DFT results

Compound, Method, Result
film of GeTe (100) (Fm3̄m) on Cu₂CdGeSe₄ (001) (I4̄2m), r2SCAN+rVV10 with HSE06 band edges, valence band offset ΔE_v (positive if lower in Cu₂CdGeSe₄) 0.767 eV; conduction band offset ΔE_c (positive if lower in Cu₂CdGeSe₄) 0.221 eV
Cs₂TeCl₆ (100) (Fm3̄m) deposited on Cu₂ZnSnS₄ (001) (I4̄), r2SCAN+rVV10, ideal work of separation 0.390 J m⁻²; shortest interatomic distance across the interface 2.36 Å; interface dipole potential -1.77 eV